Calculated properties

NiRhO2 (Pmmm)
functional: r2SCAN+U
energy width ΔE of the hyperbolic window: 0.89 eV
mean imaginary dielectric constant ε₂ due to interband transitions at wavelengths of 800 to 2500 nm: 7.9